[HSE06] SnGe6C (space group Pm, No. 6): computed energy band gap = 0.00 eV
[PBEsol+D3] BSi2P (space group I-42d, No. 122), at 2 gigapascals: computed energy band gap = 0.24 eV
[QSGW] HgTl2PbCl4 (space group C2/m): computed energy band gap = 3.63 eV
[LDA] Ti3NbC2 (space group R-3m, No. 166): computed energy band gap = 0.00 eV